Calculated properties

Nb4V2Mo3 (11-20) surface (space group No. 164), 9.0 Å film; HSE06 hybrid DFT (remark: doubtful); DOS within ~0.2 eV of EF: 0.811 states/eV per atom
CaPdGa2Ge (100) surface (space group No. 107), 8.2 Å film; r2SCAN meta-GGA; DOS within ~0.2 eV of EF: 0.297 states/eV per atom
Ta5Pd (110) surface (space group No. 123), 9.3 Å film; r²SCAN+SOC; DOS within ~0.2 eV of EF: 1.013 states/eV per atom
cerium gallate (001) surface (space group No. 62), 8.1 Å film; DFT (PBEsol); DOS within ~0.2 eV of EF: 1.473 states/eV per atom; spin polarization near the Fermi level: 87.05 %; highest spin magnetic moment among all atomic sites: 0.551 μ_B
Ta4C2SbAs (space group No. 187); r2SCAN meta-GGA; DOS within ~0.2 eV of EF: 0.400 states/eV per atom
MgAgCuIn (110) surface (space group No. 216), 4.6 Å film; DFT (PBEsol) (remark: doubtful); DOS within ~0.2 eV of EF: 0.367 states/eV per atom
Ni3AuBi8 (0001) surface (space group No. 148), 11.2 Å film; DFT (PBEsol) (remark: doubtful: the cells may differ in a second way, such as a distortion that only some of them made, so their differences needn't come from the stated change); DOS within ~0.2 eV of EF: 0.640 states/eV per atom
TiTaWAl, (110)-oriented slab, about 12 Å thick, with Ag for the outermost Al; HSE06 hybrid DFT; DOS within ~0.2 eV of EF: 0.500 states/eV per atom
Sc2Pd2Ga (100) surface (space group No. 71), 8.5 Å film; DFT (PBEsol); DOS within ~0.2 eV of EF: 0.767 states/eV per atom
RhCo4Pt3 (space group No. 12); WC; DOS within ~0.2 eV of EF: 0.977 states/eV per atom; spin polarization near the Fermi level: -42.25 %; highest spin magnetic moment among all atomic sites: 1.869 μ_B
Y6AsN2S2 (110) surface (space group No. 12), 15.9 Å film; DFT (PBEsol); DOS within ~0.2 eV of EF: 0.476 states/eV per atom
Mg2Rh3Si (010) surface (space group No. 65), 12.7 Å film; DFT (PBEsol); DOS within ~0.2 eV of EF: 0.363 states/eV per atom
Rh5CuAl4 (space group No. 123); r2SCAN meta-GGA; DOS within ~0.2 eV of EF: 0.283 states/eV per atom
Hf2Ni4ZnAl (11-20) surface (space group No. 164), 10.1 Å film; r2SCAN meta-GGA; DOS within ~0.2 eV of EF: 0.632 states/eV per atom
Mg2Pt4Pd2B, (101)-oriented slab, about 9 Å thick ({111} on the underlying cubic axes); DFT (PBEsol) (remark: doubtful); DOS within ~0.2 eV of EF: 0.605 states/eV per atom
SrAgBi (11-20) surface (space group No. 166), 5.0 Å film; BLYP; DOS within ~0.2 eV of EF: 0.117 states/eV per atom
ScPt2In (space group Fm-3m); BLYP; DOS within ~0.2 eV of EF: 0.456 states/eV per atom; mean carrier speed at the Fermi energy: 7.516 10⁵ m/s
Ca2Mg3Au2Ga (space group No. 8); DFT (PBEsol); DOS within ~0.2 eV of EF: 0.490 states/eV per atom; GH: 21.28 GPa; Hill-averaged Young's modulus: 56.15 GPa; VRH Poisson's ratio: 0.319; polycrystalline longitudinal sound velocity: 3.731 km/s; polycrystalline transverse sound velocity: 1.922 km/s
BaAg2Ge2 (space group No. 139); DFT-LDA; DOS within ~0.2 eV of EF: 0.362 states/eV per atom
ZrTiSn (10-10) surface (space group No. 189), 19.3 Å film; DFT-LDA; DOS within ~0.2 eV of EF: 0.940 states/eV per atom
Sc3Rh2, (0001)-oriented slab, about 11 Å thick; DFT (PBEsol); DOS within ~0.2 eV of EF: 0.782 states/eV per atom
Co2ZnGe (space group P4/mmm); r2SCAN meta-GGA; DOS within ~0.2 eV of EF: 0.569 states/eV per atom; mean carrier speed at the Fermi energy: 2.530 10⁵ m/s
Zr2S3 (11-20) surface (space group No. 148), 6.1 Å film; DFT (PBEsol); DOS within ~0.2 eV of EF: 0.416 states/eV per atom
In2AlN2P (010) surface (space group No. 44), 7.5 Å film; DFT (PBEsol); DOS within ~0.2 eV of EF: 0.311 states/eV per atom
Mg2IrAl3 (10-10) surface (space group No. 194), 4.5 Å film; DFT (PBEsol); DOS within ~0.2 eV of EF: 0.587 states/eV per atom
BaSr2Ca3 (space group P4/mmm), (110) surface, 13.0 Å film; v2-sregTM (remark: doubtful); DOS within ~0.2 eV of EF: 1.463 states/eV per atom
Pt7Ag2 (space group P-31m), (0001) surface, 6.9 Å film; HSE06 hybrid DFT (remark: doubtful); DOS within ~0.2 eV of EF: 1.011 states/eV per atom
CaMnIrGe2 (space group I-4m2); r²SCAN+rVV10; DOS within ~0.2 eV of EF: 0.336 states/eV per atom; spin polarization near the Fermi level: 9.79 %; highest spin magnetic moment among all atomic sites: 3.299 μ_B
La6Co2N (space group C2/m), (110) surface, 11.2 Å film; r2SCAN meta-GGA; DOS within ~0.2 eV of EF: 0.951 states/eV per atom
HfPt2Cu (100) surface (space group No. 59), 9.1 Å film; DFT (PBEsol); DOS within ~0.2 eV of EF: 0.370 states/eV per atom
ZrNbO4 (110) surface (space group No. 109), 7.2 Å film; DFT-LDA; DOS within ~0.2 eV of EF: 0.319 states/eV per atom
Pt3AgCu8, (001)-oriented slab, about 13 Å thick ({111} on the underlying cubic axes), with Ni for the outermost Cu; r2SCAN meta-GGA (remark: doubtful: the cells may differ in a second way, such as a distortion that only some of them made, so their differences needn't come from the stated change); DOS within ~0.2 eV of EF: 0.481 states/eV per atom